Calculated properties

HSE06 on r2SCAN geometries run on amorphous mixed oxide of indium, gallium and zinc in the atomic proportions 2:3:1, O atom (bonded to 1 In, 2 Ga and 1 Zn; 3.64 Å from the defect) at interstitial H (charge +1; as a hydroxyl; nearest metals Ga at 2.5 Å, In at 2.7 Å, In at 2.9 Å, Zn at 3.1 Å and Ga at 3.1 Å) (remark: such values missed their lab check; a learned potential made the glass; the sign means little, as η is near 1) finished: ¹⁷O quadrupolar coupling constant C_Q = -1.48 MHz
BEEF-vdW on rev-vdW-DF2 geometries run on pristine RuO2(110), ordered monolayer of the carboxylic acid C19H38O2 (R-COOH → RCOO* + H*, R = octadecyl, H* on a surface anion), 5.1 molecules per nm², 2 per cell (remark: this kind of calculation missed its lab check; r2SCAN+rVV10's magnetism here may be an artefact; such changes were mostly too negative; not every molecule is bonded to the surface; protons moved, so the layer isn't quite the equation's product; without spin, though the layer may be magnetic) finished: WF shift vs. uncoated substrate = -1.10 eV
transition-state theory on RPBE//r2SCAN+rVV10 run on H/Ge(001)-(2×1), H-covered everywhere but the reaction site, reaction PH2* + H* → PH* + H2(g) (elimination from an adsorbed fragment; the group's H leaves with the other site's H) at neighbouring atoms of two dimers in one row (Ge-PH2 and Ge-H), 2.56 nm² cell (remark: not checked against measurements; a spin crossing wasn't calculated) finished: log10 of the rate constant in s⁻¹ at 300 °C = -1.5, log10 of the rate constant in s⁻¹ at 400 °C = 0.9, log10 of the rate constant in s⁻¹ at 500 °C = 2.8
ωB97M-V//r2SCAN+rVV10 run on SiH3(NMe2) adsorbed on bare tetragonal SrTiO3(001), SrO-ended, coverage 0.83 per nm², intact (remark: not checked against measurements; the real surface's reconstruction is left out) finished: E_ads (negative for stable adsorption) = -2.15 eV
DFT (r2SCAN) run on amorphous mixed oxide of indium, gallium and zinc in the atomic proportions 2:1:2, Zn atom (bonded to 4 O at 1.93 to 2.18 Å), defect-free, quenched sample 5 (remark: such values missed their lab check; a learned potential made the glass) finished: C_Q(⁶⁷Zn) = -18.9 MHz, EFG asymmetry parameter η = 0.68
DLPNO-CCSD(T)/CBS//B3LYP-D4 plus ωB97M-V/SMD solvation run on scission of the Si-N bond of Si(OH)3-NH2 (a Si3N4 model cluster) by HF2⁻ in aqueous solution, 2 further explicit waters, etchant at 1 mol/L, associative path (remark: this method missed its lab check; the change with temperature is unreliable; ωB97M-V's Si-N barriers are far below those from measured etch rates) finished: base-10 logarithm of the per-bond Eyring rate in s⁻¹ at 80 °C and an etchant concentration of 1 mol L⁻¹ = 4.4
LAK on r2SCAN geometries run on Hg-substituted InP (F-43m, 1.56% Hg occupancy on the In site, 3.1×10²⁰ cm⁻³), periodic array of neutral dopants, at the undoped r2SCAN+rVV10 lattice, no spin-orbit coupling (remark: not checked against measurements) finished: number of free holes contributed by each dopant atom = 1
DFT (r2SCAN) run on α-Ga2O3 (R-3c) with Cl on 1.04% of the O sites (6.5×10²⁰ cm⁻³), periodic array of neutral dopants, at the undoped r2SCAN lattice, no spin-orbit coupling (remark: the same calculation in HSE06 missed its lab check) finished: m*_e,opt of the undoped host in the RBA at matched carrier density = 0.374 m₀, unscreened plasma energy E_p for an equal density of conduction electrons in the frozen band structure of the undoped crystal = 1.55 eV
PBEsol on HSE06 geometries run on wurtzite GaN (#186), As_N-Li_Ga associate, charge +1, spin 1/2, about C1 symmetry (remark: a lower, rearranged state exists) finished: net spin magnetization summed over all As sites = 0.34 electrons, net spin magnetization summed over all Ga sites = 0.16 electrons, net spin magnetization summed over all Li sites = 0.01 electrons, net spin magnetization summed over all N sites = 0.49 electrons
HSE06-D3(BJ)//r2SCAN+rVV10 run on fluorinated α-Al2O3(0001), with 10.2 F per nm², ligand transfer F* + HCOOH → HCOO* + HF, which hands HCOO to a top Al atom (originally bonded to 2 O and 2 F), 1.37 nm² cell (remark: not checked against measurements; the starting site has a lower form) finished: adsorption energy of the reactant in the initial state, negative when bound = -1.62 eV, energy of reaction between the separated reactants and the separated products = -0.35 eV, reaction energy to the adsorbed products, referenced to the separated reactants, excluding desorption = -1.18 eV, E_des(product) = 0.83 eV
HISS run on interstitial H near the interface of Al2O3 on In0.5Ga0.5As(110), 6.0 Å into the amorphous Al2O3 from interface 2, the lower (110) face of In0.5Ga0.5As against Al2O3, bonded to 1 O at charge +1, bonded to 2 Al at charge -1, Fermi level at the VBM of In0.5Ga0.5As, against H2 molecules (remark: one site in one model; includes a wider rearrangement of the stack; its depth differs with its charge; not checked against measurements) finished: ΔE_f, charge state -1 = 0.59 eV
r2SCAN+rVV10 run on Si(110):H (1 H per top Si), etch step F2(g) → F (on the site's neighbour Si) + F (on the site's own Si), with the surface's Si-Si (the named bond) parted (the first reaction of F2 near the Si-Si chain bond of (*Si)(*SiH)2SiH), 1.25 nm² cell (remark: not checked against measurements) finished: ΔE (separated reactants → product) = -6.88 eV
PBEsol on rescaled r2SCAN geometries run on NiAl (#221), silicon–oxygen pair, where silicon replaces aluminum and oxygen is displaced from the center of a vacant nickel site,, CsCl type structure, 108-site supercell, 2.63 Å apart, on lattice sites 2.48 Å apart, sharing 1 host neighbour, O beside 3 Al and 1 Ni (remark: not checked against measurements; may include binding to the vacancy beside O) finished: binding energy of the complex (positive if association is favoured) = -0.291 eV
ωB97M-V/SMD//B3LYP-D4 with no outer waters run on [CeF4(H2O)3]− in water, distorted capped trigonal prismatic, doublet finished: HOMO energy level (E_HOMO) = -7.814 eV, LUMO eigenvalue (state may have diffuse character) = 0.503 eV, continuum solvation energy = -312.5 kJ mol⁻¹, molecular dipole moment referenced to the center of mass = 2.66 D
DFT (r2SCAN) run on HfZrO4 (#7), Sc_Hf-W_Hf associate, an ordered alloy, in its lowest form at each charge (remark: the supercell may bias an open shell's anisotropy; not checked against measurements) finished: lowest eigenvalue of the elastic dipole tensor in charge state 0 (positive for lattice expansion) = -6.7 eV, middle principal value of the elastic dipole tensor P_ij at q = 0 (positive = expands the crystal) = -4.7 eV, highest principal component of the elastic dipole tensor, P_max (charge state 0, positive for expansion of the host) = -3.1 eV
r2SCAN ΔSCF on r2SCAN+rVV10 geometries run on amorphous HfO2 with a surface OH density of 6.7 nm⁻², Hf atom (in C4H12HfN2; bonded to 2 N, and to 4 O of the surface) of the adsorbed product of the step O-H* + O-Hf(NMe2)3* → (O)2Hf(NMe2)2* + HNMe2 (earlier: Hf(NMe2)4 binds at O-H and loses NMe2 as HNMe2), coverage 0.84 per nm² (remark: its lab check passed, but had no case like this; one small patch, and a learned potential made the glass; the product may have lower forms; less sure for a transition metal in a compound) finished: XPS chemical shift of Hf 4f7/2 from the substrate component = -0.28 eV, initial-state contribution to the Hf 4f7/2 core-level shift relative to the substrate peak = -0.42 eV, final-state contribution to the Hf 4f7/2 core-level shift relative to the substrate peak = 0.14 eV
RPBE//r2SCAN+rVV10 run on RuAl(110) with 1.0 Cl per nm² on its terrace, etch step *RuCl2 + *Cl → RuCl3(g) (the Ru is an adatom, and takes Cl from the terrace), 1.00 nm² cell (remark: not checked against measurements; its electronic state is in doubt; r2SCAN+rVV10's magnetism here may be an artefact; the open-shell product is less sure) finished: ΔE_rxn including desorption of the products = 3.66 eV, E_des(product) = 3.17 eV, ΔE_des of the volatile product from its most stable adsorbed configuration located = 3.12 eV
LAK on r2SCAN geometries run on amorphous mixed oxide of indium, gallium and zinc in the atomic proportions 1:3:6, Ga atom (neighbours O at 1.85, 1.87 and 1.88 Å; H at 1.64 Å; nearest metal Zn at 3.07 Å; 1.64 Å from the defect) at an O vacancy holding one H (charge +1; as H on metal; the missing O was bonded to 1 Ga and 3 Zn; nearest metals Ga at 1.8 Å, Zn at 2.0 Å, Zn at 2.3 Å, Zn at 2.8 Å and Ga at 3.4 Å) (remark: such values missed their lab check; a learned potential made the glass) finished: ⁷¹Ga quadrupolar coupling constant C_Q = -12.2 MHz, EFG asymmetry parameter η = 0.49
RPBE//r2SCAN+rVV10 run on bare Al(111), reaction CCTBA → CO* + C11H10Co2O5* (dissociative adsorption), 1.10 nm² cell (remark: not checked against measurements; a more strongly bound state lies off this path) finished: ΔE_ads before reaction (negative if bound) = 0.25 eV
r2SCAN+rVV10 with HSE06 band edges run on paraguanajuatite (Bi2Se3), K_Bi (remark: spin-orbit coupling matters here, and is left out; this method missed its lab check) finished: ε(0/-2) − E_v = 0.09 eV, E_c − ε(0/-2) = 0.72 eV
hybrid DFT (HSE06) run on an O vacancy near the interface of orthorhombic Hf0.5Zr0.5O2(100) on amorphous Al2O3, 1.3 Å into the amorphous Al2O3 from interface 1, total charge 0, reaction: the O vacancy + H2 → 2 H on its cations (remark: one path at one site in one model; not checked against measurements) finished: TS energy referenced to the separated reactants, neutral site and gas-phase H2 = 1.66 eV, E_FS − E(site⁰) − E(H2, gas) = -0.50 eV
DD-PBE0 on HSE06 geometries run on baddeleyite (ZrO2), Nb_Zr-V_O associate, charge -2, spin 1/2, on the O site with 4 Zr at a mean 2.21 Å, about C1 symmetry, nucleus: O with 3 Zr at 2.04 to 2.17 Å, 3.55 Å from the atom with the most spin (remark: the sign means little, as η is near 1) finished: ¹⁷O quadrupole coupling constant = 0.77 MHz
r2SCAN+rVV10//rev-vdW-DF2 run on the reaction Si3H8* → SiH3SiH2SiH2* + H* on Ru/Si-terminated CsCl-type RuSi(110) precovered with 12.3 O per nm², 0.97 nm² cell (remark: the same calculation in rev-vdW-DF2 missed its lab check on clean surfaces' barriers; the surface itself rearranges; the layer rearranges into a lower form than its reference; an adsorbed state may be short-lived; it may split as it lands; the layer has a lower arrangement that the search missed; counts from the reactant's rearranged layer; the search may have missed a lower arrangement of the layer; may include a further rebuilding of the surface) finished: transition-state energy relative to the adsorbed reactant = 0.71 eV
transition-state theory on rev-vdW-DF2//r2SCAN+rVV10 run on amorphous InGaZnO4 surface with 6.9 OH groups per square nanometer, reaction O-H* + Sn(OMe)4 → O-Sn(OMe)3* + MeOH (first ligand exchange), 1.16 nm² cell (remark: r2SCAN+rVV10 missed its lab check on barriers; one patch of a glass that a learned potential made; the products lie above the transition state) finished: base-10 log of the elementary-step rate constant, in s⁻¹, from the adsorbed initial state at 100 °C = 6.5, base-10 log of the elementary-step rate constant, in s⁻¹, from the adsorbed initial state at 200 °C = 7.5, base-10 log of the elementary-step rate constant, in s⁻¹, from the adsorbed initial state at 300 °C = 8.1, base-10 log of the elementary-step rate constant, in s⁻¹, from the adsorbed initial state at 400 °C = 8.5
DFT (r2SCAN) run on zinc-blende GaSb (F-43m), Be on Ga's site next to a vacancy of Sb, charge +2, C3v symmetry, atom: the defect's Be, with 3 Sb as neighbours finished: largest eigenvalue of the on-site force-constant matrix (all other atoms held fixed) = 8.52 eV/Å², on-site force constant along the intermediate principal axis (all other atoms fixed) = 8.51 eV/Å², on-site force constant along the softest direction (all other atoms fixed) = 2.25 eV/Å²
BEEF-vdW on rev-vdW-DF2 geometries run on pristine Au(111), ordered monolayer of the phosphonic acid C12H11O3P (R-PO(OH)2 → RPO3H* + ½ H2, R = biphenyl-4-yl), 4.58 molecules per nm², 2 per cell (remark: this kind of calculation missed its lab check; such changes were mostly too negative; without the herringbone reconstruction) finished: WF shift vs. uncoated substrate = -1.19 eV
DFT (r2SCAN) run on Si0.5Ge0.5(100)-(2 × 1) with singly H-capped dimer atoms and 3.3 × 10¹⁴ cm⁻² of added O, recoil ejection of O from the surface, kick along the outward normal to the O atom, which has 2 O-Si bonds to the surface and lies 1.36 Å below the highest atom, 1.22 nm² cell at 0 K (remark: not checked against measurements) finished: frozen-geometry removal energy E_rem of neutral O = 8.61 eV
r2SCAN+rVV10 run on single cobalt adatom on Mo(110) whose surface layer is a quarter Ga (remark: not checked against measurements; the added element's arrangement is assumed) finished: lowest-barrier direction's hop activation energy = 0.602 eV, E_exch, barrier for swapping with a top-layer atom = 0.830 eV
hybrid DFT (HSE06) run on Si dangling bond (backed by three O) with added SH near the interface of SiO2 on Si(110), 4.3 Å into the amorphous SiO2 from interface 2 (remark: one site in one model; shallow levels aren't counted; a lower structure may be missing) finished: q for all E_F within the Si band gap = 0.00 e
r2SCAN ΔSCF on r2SCAN+rVV10 geometries run on amorphous SiO2 with a surface OH density of 4.1 nm⁻², C atom (in a molecule with no bond to the surface; bonded to H and 2 C; one of 5 alike) of intact adsorbed benzaldehyde, coverage 0.69 per nm² (remark: not checked against measurements; one small patch, and a learned potential made the glass; the surface is metastable, as it has a lower form; at best metastable, as a reacted form is lower) finished: core-level C 1s binding-energy shift (relative to C bonded to H and 2 C in gaseous benzaldehyde, a mean over 5 such atoms) = -0.50 eV, initial-state part of the C 1s shift (relative to C bonded to H and 2 C in gaseous benzaldehyde, a mean over 5 such atoms) = 0.31 eV, final-state (screening) part of the C 1s shift (relative to C bonded to H and 2 C in gaseous benzaldehyde, a mean over 5 such atoms) = -0.81 eV
HSE06 on r2SCAN geometries run on a-InGaO (In:Ga = 2:1), O atom (bonded to 3 In and 1 Ga; 3.74 Å from the defect) at an O vacancy holding one H (charge -1; as H on metal; the missing O was bonded to 2 In and 1 Ga; nearest metals Ga at 1.5 Å, In at 2.0 Å, In at 2.6 Å, In at 3.2 Å and Ga at 3.2 Å) (remark: such values missed their lab check; a learned potential made the glass; it may ionize in a larger cell; metals trap two of the electrons, and in HSE06 such forms are almost never as stable as charge +1; the sign means little, as η is near 1) finished: ¹⁷O quadrupolar coupling constant C_Q = 2.44 MHz
DFT (LDA) run on antipolar orthorhombic (Pbca) ZrO2 with La on 6.25% of the cation sites and Nb on 6.25% of the cation sites, clamped to the polar phase's (001) plane at +2% biaxial strain, in its own lowest orientation, one quasi-random Zr28La2Nb2O64 cell (remark: not checked against measurements) finished: shortest axis of the pseudocubic unit cell = 4.933 Å, intermediate pseudocubic lattice parameter = 5.153 Å, longest pseudocubic lattice constant = 5.335 Å